{"compound": "TaNb3B4", "space_group": "#221", "system": "[110] axis strained uniaxially by -0.8%", "method": "DFT-HSE06", "electronic density of states near the Fermi level (within about 0.2 eV) [states/eV per atom]": 0.140, "total energy per atom referenced to zero strain [meV per atom]": 0.932, "stress along the uniaxial loading direction (positive for tension) [GPa]": -3.076}
{"compound": "Ir5GaAl4", "space_group": "P4/mmm", "system": "+1.5% shear strain between [110] and [001]", "method": "DFT-PBEsol", "electronic density of states near the Fermi level (within about 0.2 eV) [states/eV per atom]": 0.303, "total energy per atom referenced to zero strain [meV per atom]": 1.172, "stress in shear [GPa]": 1.868}
{"compound": "VMo2S4Te2", "space_group": "#156", "system": "constrained to the WMo2S4Te2 lattice", "method": "r2SCAN+D3(BJ)", "electronic density of states near the Fermi level (within about 0.2 eV) [states/eV per atom]": 0.202, "near-EF spin polarization [%]": -7.58, "largest single-site spin moment (m_max) [Bohr magnetons]": 1.157}
{"compound": "Nb4W5", "space_group": "#139", "system": "[110] axis strained uniaxially by +3.6%", "method": "vdW-DF-C09", "electronic density of states near the Fermi level (within about 0.2 eV) [states/eV per atom]": 0.572}